DFT results

Calculations on AlInCdO4 (R3m) (-2% uniaxial deformation along [0001]) with PBE yield an energy relative to the unstrained cell of 2.927 meV/atom and a uniaxial stress, positive in tension of -3.566 GPa.
With CHGNet 0.3.0+D3(BJ) (machine-learned potential), we obtain for NiMgKO6I (P312) (biaxial ε_∥ = +1.2%, (0001) plane) an energy relative to the unstrained cell of 2.638 meV/atom and a mean in-plane stress, positive in tension of 2.179 GPa.
With optB88-vdW, we obtain for InGe2TaTe8 (Cm) a calculated band gap of 0.00 eV.
With PBE, we obtain for ordered GaP0.25As0.25Sb0.5 (P1) (+2.25% [100] uniaxial strain, lateral dimensions fixed) a mean distance to the nearest neighbour of 2.514 Å, a shortest distance from Ga to its first shell of neighbours of 2.423 Å and a longest distance from Ga to its first shell of neighbours of 2.736 Å.